Computed values

According to r2SCAN+rVV10, the reaction O-H* + MoCl5 → O-MoCl4* + HCl (with that O pulled off the surface) on monoclinic HfO2(-111) hydroxylated to 2.3 OH/nm² at terminal sites and 2.3 OH/nm² at bridging sites (1.31 nm² cell) (remark: other bonds change too) has a length of the new Mo-O bond in the product of 1.68 Å.
At the transition-state theory on r2SCAN+rVV10 level, the reaction imidazole → C3H3N2* + H* (by C-H scission) on bare Ru(0001) slab (1.01 nm² cell, gas at 10 Pa) (remark: this method missed its lab check on sticking probabilities; a lower path may exist) shows an Arrhenius activation energy of the reaction from the adsorbed state at 250 °C of 0.35 eV, a log10(A / s⁻¹) for the reaction from the adsorbed state at 250 °C of 13.9, a lg(k/s⁻¹) for the reaction starting from the adsorbed state, 250 °C of 10.6, a log kb (base 10, backward reaction, s⁻¹) at 250 °C of 5.9 and a log10 of the probability of reaction per gas-surface collision at 250 °C of 0.0.